Compound; Space group; Method; Energy of mixing from ZrC and TiC in the Fm-3m structure [meV/atom]
Zr2TiC3; Immm; PET-OMAD-S (machine-learned potential); 62.12